DFT results

Cs3KRb2S6 [Imm2]
functional: r2SCAN meta-GGA
K0: 14 GPa

Hf4SnC2Se [#187]
functional: DFT (PBEsol)
K0: 157 GPa